Calculated properties

When Cd3Pt4Li [I4/mmm] is calculated with HSE, the formation energy from the elements is -0.49 eV per atom.